[r2SCAN+rVV10] unsupported (011) nanosheet comprising 8 cationic layers of m-Hf0.5Zr0.5O2 (P21/c), alternately stacked Hf and Zr planes, 1 × (3 O removed, 2 N put in their place) per side per 38 Å² cell (remark: not checked against measurements): cation Bader charge averaged over cation layer 7 (layer 1 at the face with the higher vacuum level) = 2.56 e, cation Bader charge averaged over cation layer 8 (layer 1 at the face with the higher vacuum level) = 2.44 e